NaInO2 (R-3m)
functional: SevenNet-l3i5 (machine-learned potential)
volume per atom: 12.9 Å³/atom

In4B3P7 (Imm2), at 12 GPa
functional: r2SCAN
volume per atom: 16.8 Å³/atom

In4N2AsSb (Pmm2)
functional: LDA
volume per atom: 21.9 Å³/atom

Cu2ZnSnSSe3 (P1)
functional: PET-MAD-S 1.6+D3(BJ) (machine-learned potential)
volume per atom: 21.9 Å³/atom